Crystal	Space group	Theory	Bulk modulus [GPa]
PdPtBr6	R-3	SOGGA	41